Simulation summary

Formula  Case  Method  Remark  Stable charge state q at EF = EV (4H-SiC) [e]  Stable charge state at the CBM of 4H-SiC [e]
near-interface P_Si in SiO2/4H-SiC (polar faces)  4H-SiC(0001) Si-face/SiO2, interface no. 1, 0.8 Å on the semiconductor side  r²SCAN  one site in one model; shallow levels aren't counted  1  -1